1. Li3Ni2PtO6 (C2/m): r2SCAN+U distance between the nearest platinum and oxygen atoms 2.00 Å, distance between the nearest nickel and oxygen atoms 2.05 Å, distance between the nearest lithium and oxygen atoms 2.12 Å
2. MnP2O7 (P21/c): r2SCAN+U distance between the nearest phosphorus and oxygen atoms 1.50 Å, distance between the nearest manganese and oxygen atoms 1.86 Å